Calculated properties

compound & system & theory & remark & breaking Cl-Si bond distance at the TS [Å] & rigid-slab imaginary frequency at the first-order saddle point, given as a positive number [cm⁻¹] & Bader charge on the adsorbate in the transition state (net) [e] & ZPE correction to the forward barrier [eV] \\
\hline
the reaction SiClI3* → SiI3* + Cl* on Si-terminated NiSi2(111) & - & rev-vdW-DF2 & a lower path, on which other bonds change too, may exist & 2.50 & 143 & -0.55 & -0.04 \\
the reaction SiH2Cl2* → SiH2Cl* + Cl* on Si-terminated HfSi(210) (axes b < c < a) & - & rev-vdW-DF2 & it probably has a faster way to split & 2.64 & 139 & -0.96 & -0.02 \\
SiBrCl_ads → SiBr_ads + Cl_ads on silicon-terminated tetragonal MoSi$_{2}$(112) & - & rev-vdW-DF2 & - & 2.31 & 62 & -0.39 & -0.02 \\
formation of cyclo[CH(Si)CHCHCHCH]* and Cl* from cyclo[CH(SiCl)CHCHCHCH]* on the Si termination of IrSi(011) (lattice constants b < a < c) & - & rev-vdW-DF2 & the saddle is mainly another motion than the bond's breaking & 2.30 & 30 & 0.12 & -0.05 \\
dissociation of adsorbed SiCl$_{2}$ into adsorbed SiCl and Cl on Ni/Si-terminated NiSi(111) at a preadsorbed Si coverage of 13.0 nm⁻² & simulation cell of 1.16 nm² in the surface plane & rev-vdW-DF2 & - & 2.70 & 83 & -0.61 & -0.03 \\
*SiCl$_{3}$I → *SiCl$_{2}$I + *Cl on TaSi$_{2}$(10$\bar{1}$2) (Si-terminated) & - & rev-vdW-DF2 & - & 2.17 & 86 & -0.21 & -0.02 \\
SiHCl$_{2}$* dissociation to SiHCl* + Cl* at the (111) surface of copper & - & rev-vdW-DF2 & - & 2.87 & 40 & -0.30 & -0.02 \\
surface dissociation step SiClI$_{3}$* + * → SiI$_{3}$* + Cl* on Co/Si-terminated CoSi(100) & - & rev-vdW-DF2 & - & 4.91 & 106 & -0.75 & -0.01 \\
*SiCl$_{3}$I → *SiCl$_{2}$I + *Cl on NbSi$_{2}$(10$\bar{1}$2) (Si-terminated) & - & rev-vdW-DF2 & further bonds break past the saddle & 2.24 & 67 & -0.57 & -0.04 \\
the reaction SiCl2* → SiCl* + Cl* on Rh(111) precovered with 15.9 Si per nm² & 1.01 nm² cell & rev-vdW-DF2 & - & 2.43 & 125 & -0.20 & -0.01 \\
*SiBrCl$_{3}$ → *SiBrCl$_{2}$ + *Cl on Mo$_{5}$Si$_{3}$(110) (Si-terminated) & - & rev-vdW-DF2 & - & 2.23 & 77 & -0.28 & -0.02 \\
conversion of the ring species cyclo[CH(SiCl$_{3}$)CHCHCHCH]* to cyclo[CH(SiCl$_{2}$)CHCHCHCH]* with release of Cl* onto Co/Si-terminated CoSi$_{2}$(110) & - & rev-vdW-DF2 & - & 2.21 & 82 & -1.38 & 0.01 \\
Cl atom transfer from adsorbed SiClI$_{2}$ to the Si-terminated C54-TiSi$_{2}$(111) surface, leaving SiI$_{2}$* & - & rev-vdW-DF2 & - & 2.74 & 72 & -0.78 & -0.01 \\